Simulation summary

electron-impact dissociative attachment of V(O)H3 gas forming V(O)H2 and H⁻
functional: r2SCAN-D4//ωB97X-D3(BJ)
remark: not checked against measurements
thermochemical onset at 0 K: 1.58 eV

gas-phase ion-pair formation e⁻ + SnMe3(O2CH) → SnMe3⁺ + O2CH⁻ + e⁻
functional: B2GP-PLYP-D3(BJ)//ωB97X-D3(BJ)
remark: not checked against measurements
thermochemical onset at 0 K: 7.11 eV

gas-phase dissociative electron attachment e⁻ + SiH3(NMe2) → SiH2(NMe2) + H⁻
functional: PBE0-D3(BJ)//ωB97X-D3(BJ)
remark: not checked against measurements
thermochemical onset at 0 K: 2.97 eV

the gas-phase ion-pair formation e⁻ + B(SH)2 → B(SH)⁺ + SH⁻ + e⁻
functional: CCSD(T)//ωB97X-D3(BJ)
remark: not checked against measurements
thermochemical onset at 0 K: 10.23 eV

the gas-phase ion-pair formation e⁻ + tBu → Me2C=CH2⁺ + H⁻ + e⁻, parent molecule: tert-butyl radical
functional: PBE0-D3(BJ)//ωB97X-D3(BJ)
remark: not checked against measurements
thermochemical onset at 0 K: 9.89 eV

W(PF3)2⁺ + PF3 + 2e⁻ channel in electron ionization of gas-phase W(PF3)3
functional: ωB97M-V//ωB97X-D3(BJ)
remark: not checked against measurements; far from the other functionals; a ground state's spin is unsure
thermochemical onset at 0 K: 9.73 eV

SiCl2⁺ + Br + 2e⁻ channel in electron ionization of gaseous SiCl2Br
functional: r2SCAN-D4//ωB97X-D3(BJ)
remark: not checked against measurements
thermochemical onset at 0 K: 11.81 eV

the gas-phase ion-pair formation e⁻ + EtNH2 → CH2NH2⁺ + CH3⁻ + e⁻, parent molecule: ethylamine
functional: PBE0-D3(BJ)//ωB97X-D3(BJ)
remark: not checked against measurements
thermochemical onset at 0 K: 9.83 eV